Computed values

[r²SCAN with semicore states] amorphous In-Ga-Zn oxide (In:Ga:Zn = 5:1:6), Zn atom (bonded to 4 O at 1.91 to 1.98 Å), defect-free, quenched sample 6 (remark: such values missed their lab check; a learned potential made the glass): quadrupole coupling C_Q of ⁶⁷Zn = -8.6 MHz
[HSE06 on r²SCAN geometries] amorphous InGaZnO_x (In/Ga/Zn molar ratio 1/1/2), In atom (bonded to 5 O and 1 H; to 6 O without the defect; 2.04 Å from the defect) at an O vacancy holding one H (charge +1; as H on metal; the missing O was bonded to 2 In and 2 Zn; nearest metals Zn at 1.7 Å, In at 2.2 Å, In at 2.5 Å, Zn at 2.7 Å and Ga at 3.2 Å) (remark: such values missed their lab check, which had only other elements; a learned potential made the glass; the sign means little, as η is near 1): quadrupole coupling C_Q of ¹¹⁵In = 222 MHz
[transition-state theory with Eckart tunneling on PW6B95-D3(BJ)//ωB97X-D3(BJ)] GeCl₃I + HI → GeCl₂I₂ + HCl (gas-phase protonolysis) (remark: the same calculation in ωB97M-V missed its lab check on rates): log10 of the rate constant in cm³ molecule⁻¹ s⁻¹ (100 °C, high-pressure limit) = -31.2, log10 of the rate constant in cm³ molecule⁻¹ s⁻¹ (200 °C, high-pressure limit) = -27.4, log10 of the rate constant in cm³ molecule⁻¹ s⁻¹ (300 °C, high-pressure limit) = -24.9, log10 of the rate constant in cm³ molecule⁻¹ s⁻¹ (400 °C, high-pressure limit) = -23.1
[DFT-r2SCAN] P impurity in the Σ = 7 (0001) twist grain boundary of hcp ruthenium, substituting for Ru, 0.75 solute atoms per nm²: shortest P-Ru distance = 2.29 Å, Bader charge of the P solute = -0.27 e, expansion normal to the boundary, relative to the clean one = -0.01 Å
[RPBE//rev-vdW-DF2] reaction CoCl2* + Al* → AlCl* + CoCl* on Al/Co-terminated CoAl(110) precovered with 14.3 Al per nm², 0.91 nm² cell (remark: an adsorbed state may be short-lived; it may split as it lands; the barrier may be too low, as DFT didn't follow the whole path; DFT didn't follow the whole path): activation barrier from the separately adsorbed reactants = 0.12 eV
[r²SCAN+rVV10] SrO-terminated, hydroxylated and reconstructed tetragonal SrTiO₃(001) surface with two-Sr-bridging OH and lattice OH, after uptake of 6.6 HF per nm², 1.21 nm² cell (remark: a rebuilt layer, which a real surface needn't reach; from a provisional projection): mean F-Sr ICOHP (added F bonded to 2 Sr) = -0.84 eV, mean F-Sr bond order ICOBI (added F bonded to 2 Sr) = 0.09
[transition-state theory on HSE06-D3(BJ)//r²SCAN+rVV10] hydroxylated anatase TiO₂(001) with 4.7 terminal OH/nm², reaction O-Ti(OtBu)3* + H2O → O-Ti(OH)(OtBu)2* + tBuOH (co-reactant's ligand exchange; following O-H* + Ti(OtBu)4 → O-Ti(OtBu)3* + tBuOH; the grafted Ti is bonded to one O and one OH of the surface), 1.28 nm² cell (remark: r2SCAN+rVV10 missed its lab check on barriers; the products lie above the transition state): log10 of the rate constant of crossing the barrier in s⁻¹ (from the adsorbed state, 300 °C) = 9.2, log10 of the rate constant of crossing the barrier in s⁻¹ (from the adsorbed state, 400 °C) = 9.7
[DFT-HSE06] interstitial H near the interface of Al2O3 on Ge(001), 4.6 Å into the amorphous Al2O3 from interface 1, the upper (001) face of Ge against Al2O3, bonded to 1 O at charge +1, bonded to 2 Al at charge -1, Fermi level at the VBM of Ge, against H2 molecules (remark: one site in one model; not checked against measurements): formation energy (charge -1) = 2.86 eV
[DFT-HSE06] ZnTe, Rh on the Zn site (remark: spin-orbit coupling matters here, and is left out; less sure for a partly filled d or f shell): transition level above valence band (0/-1) = 1.14 eV, transition level below conduction band (0/-1) = 1.18 eV
[LAK on r²SCAN geometries] amorphous In-Zn oxide (In:Zn = 5:1), O atom (neighbours Zn at 1.92 Å (which has 4 O), In at 2.05 Å (5 O), In at 2.12 Å (5 O); 2.47 Å from the defect) at an O vacancy (charge +2; the missing O was bonded to 3 In; nearest metals In at 2.2 Å, In at 2.4 Å, In at 2.7 Å, Zn at 2.9 Å and In at 3.4 Å) (remark: such values missed their lab check; a learned potential made the glass; the sign means little, as η is near 1): quadrupole coupling C_Q of ¹⁷O = 2.47 MHz, field-gradient asymmetry η = 0.98
[HSE06 ΔSCF on r²SCAN geometries] amorphous In-Ga oxide (In:Ga = 2:1), Ga atom (neighbours O at 1.88, 1.89, 1.90 and 2.00 Å; H at 1.77 Å; nearest metal In at 2.96 Å; 1.77 Å from the defect) at interstitial H (charge -1; as H on metal; nearest metals Ga at 1.8 Å, In at 1.9 Å, Ga at 2.5 Å, Ga at 2.9 Å and Ga at 3.1 Å) (remark: not checked against measurements; a learned potential made the glass; usually not the lowest form at this charge; without the cell's charged background, about 0.2 eV higher per unit of positive charge): core-level Ga 2p binding-energy shift (relative to its element's mean in the defect-free film) = -0.28 eV
[DD-PBE0 on HSE06 geometries] Si, Na–Pt complex (Naᵢ–Pt_Si), charge 0, spin 1/2, about C1 symmetry, nucleus: Si with 4 Si at 2.35 to 2.50 Å and 1 Na at 2.74 Å, 3.89 Å from the atom with the most spin (remark: the ground state is unsure; the isotropic part lacks core polarization): isotropic ²⁹Si hyperfine coupling a = -25.7 MHz, axial ²⁹Si hyperfine coupling b (A∥ = a + 2b) = -3.61 MHz